Computed values

Within r2SCAN meta-GGA, Sc2Se (P-3m1) is found to have an optical reflectivity R at 450 nm of 34 %, an optical reflectivity R at 550 nm of 38 %, an optical reflectivity R at 633 nm of 40 % and an optical reflectivity R at 650 nm of 40 %. Within r2SCAN meta-GGA, Sc$_2$Ag$_4$Zn$_5$ (Fmmm) is found to have an optical reflectivity R at 450 nm of 52 %, an optical reflectivity R at 550 nm of 58 %, an optical reflectivity R at 633 nm of 66 % and an optical reflectivity R at 650 nm of 67 %.